Calculated properties

* the reaction Ru(cymene)(chd)* → Ru(cyclo[CH2CHCHCHCHCH])(cymene)* + H* on Ru(10-15) precovered with 0.6 cymene per nm², 1.69 nm² cell, chd: 1,3-cyclohexadiene, cymene: p-cymene: harmonic transition-state theory on rev-vdW-DF2 (remark: this method missed its lab check on clean surfaces' barriers; the barrier may be far too high, as the path may not begin at the reactant's lowest pose; the layer rearranges into a higher form than its reference, and a lower one may exist; the search may have missed a lower arrangement of the layer; may be too fast, as any rise to the separated fragments isn't counted) log10 of the reaction probability per collision from the gas (300 °C, if the layer doesn't block it) 0.0